Calculated properties

According to r²SCAN+rVV10, the reaction Hf* + 4 F* + 4 HNMe2(g) → Hf vacancy + Hf(NMe2)4(g) + 4 HF(g) at a top Hf atom (originally bonded to 6 F; already out on the surface, 6.3 Å from its lattice site) on HfO₂(1̄11) (monoclinic, fluorinated surface, 18.3 F/nm²) (rebuilt surface, 1.31 nm² simulation cell) (remark: this method missed its lab check on which materials etch; the surface has many rebuilt forms, and lower ones may exist; the surface is metastable, as it has a lower form) has an overall reaction energy per atom removed of 7.37 eV.

According to RPBE//r²SCAN+rVV10, the reaction Al* + 3 F* + 2 CH3COOH(g) → AlF(CH3COO)2(g) + 2 HF(g) at the added Al atom (originally bonded to 5 F) on α-AlF3(01-12) with one added AlF3 unit (1.92 nm² cell) (remark: r2SCAN+rVV10 missed its lab check on which materials etch) has an overall reaction energy per atom removed of 1.73 eV.